Computed values

Sr3Cu2Cd2Sb4 (space group P-3m1) by r²SCAN+rVV10 → volume 27.6 Å³/atom